DFT results

With r2SCAN+rVV10, we obtain for a Cr atom (bonded to 2 O and 2 Cl) of gaseous dichlorodioxochromium (CrO2Cl2) (isolated molecule) an interatomic distance between bonded Cr and O atoms of 1.55 Å and an interatomic distance between bonded Cr and Cl atoms of 2.11 Å.